formula & theory & remark & sheet density [10¹²/cm²] & average barrier height [eV] & buckling of the flattest nitride plane [Å] & depth of the two-dimensional electron system (2DES) [Å] & energy difference between subbands [eV] \\
\hline
TaC/(AlN)_11/GaN structure at ε = −2% with In in atomic plane 2 of the channel & PBE & planes in order from the GaN & 18.8 & 2.12 & 0.61 & 3.80 & 1.01 \\